Crystal  Case  Theory  Remark  Result
clean amorphous Al2O3 surface  surface Al atom (bonded to 5 O; 2.4 Å below the adsorbate-free surface's top heavy atom) beside reacted AlMe3 (split into C2H6Al (on Al and O) and CH3 (on Al)), coverage = 0.90/nm2  HSE06 ΔSCF on r²SCAN+rVV10 geometries  its lab check passed, but had no case like this; one small patch, and a learned potential made the glass; other products may be lower  XPS chemical shift of Al 2p3/2 from the substrate component 0.00 eV
bare RuAl(110)  surface Al atom (bonded to 6 Ru and 2 Al, and to F of the adsorbate; level with the adsorbate-free surface's top heavy atom; one of 2 alike) beside reacted NF3 (split into N (on Al and Ru) and 3 × F (on Al and Ru)), coverage 1.00 per nm²  r²SCAN ΔSCF on r²SCAN+rVV10 geometries  its lab check passed, but had no case like this; other products may be lower  XPS chemical shift of Al 2p3/2 from the substrate component 0.65 eV; Al 2p3/2 core-level shift excluding final-state screening, relative to the same line of the substrate 0.62 eV; core-hole screening contribution to the Al 2p3/2 BE shift relative to the substrate signal 0.03 eV